According to r²SCAN, Sn2Ni2TaSc in #160 has an average Sc Bader charge of 1.54 e, an average Ta Bader charge of 1.22 e, an average Ni Bader charge of -1.10 e and an average Sn Bader charge of -0.28 e.

According to r²SCAN, Y2B5 in C2/c has a G-modulus of 93.7 GPa, a Young's modulus of 227 GPa, a Poisson's ratio of 0.21, a crystal density of 4.37 g/cc, a bulk modulus of 130 GPa and an AU of 1.7.

At the r²SCAN level, GaAgBa in #198 shows an ε′(633 nm) of -1.5 and an imaginary part of the dielectric constant at a wavelength of 633 nm of 21.

According to r2SCAN+U+rVV10, WSe6ICl6 in #2 has a tungsten electric field gradient (Vzz) of 28.9 ×10²¹ V/m², a ηQ(W) of 0.18, an iodine electric field gradient (Vzz) of 141 ×10²¹ V/m², a ηQ(I) of 0.01, a magnitude of e²qQ/h at the I site of 2344 MHz and a highest zero-field quadrupole resonance frequency of the I nuclei of 703 MHz.